Simulation summary

compound  system  method  remark  result
amorphous Si2N2O with 1.7 NH2, 3.4 OH and 3.4 NH per nm²  etch step (*N)(*O)2Si(NH2) + HCl(g) → (*N)(*O)SiCl(NH2) + *OH (HCl breaking the Si-O back bond), at the Si that starts bonded to O at 1.63, O at 1.64, N at 1.71 and N at 1.72 Å, whose 1.63 Å bond breaks, 1.18 nm² cell  r2SCAN+rVV10  one patch of a glass that a learned potential made; one site of one small amorphous model; the saddle covers only a later part of the step; the surface is metastable, as it has a lower form  zero-point vibrational energy (ZPVE) contribution to the transition state energy relative to isolated reactants 0.15 eV
amorphous SiBCN with 8% H (modelled as Si28B24N54C8H10)  reaction B-N + HBr → B-Br + H-N of one molecule with one B-N bond, at one 1.44 Å bond picked as typical, with the attacked B bonded to 2 N and 1 C, and the leaving N to 2 B and 1 Si at angles of 98° and 129° to the bond  r2SCAN+rVV10  the glass is a bond-switching model; this glass's gap and easiest reactions may be those of defects; the attacked bond doesn't fully break  zero-point correction to E_TS, with the free gas and the empty glass as reference 0.01 eV; zero-point contribution to the energy of reaction (referenced to the isolated molecule and pristine glass) 0.20 eV